| compound | space group | case | lab value | functional | QP energy gap Eg from HSE06-based G0W0 [eV] | minimum spin-conserving direct band gap (HSE06+G0W0) [eV] | CBM exchange splitting (G0W0, HSE06 starting point) [eV] | VBM spin splitting (G0W0, HSE06 starting point) [eV] |
|---|---|---|---|---|---|---|---|---|
| Fe2MoO4 | C2/m | start: HSE06 | - | G0W0@HSE06 | 1.70 | 1.98 | 1.09 | 0.29 |
| Cu2MnGeO4 | Pmn2_1 | start: HSE06 | - | G0W0@HSE06 | 1.46 | 1.46 | 0.00 | 0.00 |
| spinel Fe2GeO4 | - | start: HSE06 | optical gap = 2.3 eV (spinel, single crystal, approximate, optical absorption edge) | G0W0@HSE06 | 2.54 | 2.57 | 0.00 | 0.00 |